When orthorhombic PtCo4Ni3 (space group Pmm2) ((010) plane strained biaxially by -1%) is calculated with HSE06 hybrid DFT (remark: doubtful: the cells may be in different spin or electronic states, so their differences needn't come from the stated change), the DOS within ~0.2 eV of EF is 0.338 states/eV per atom, the spin polarisation near the Fermi level is -33.48 % and the maximum spin magnetic moment on a single atom is 2.238 Bohr magnetons.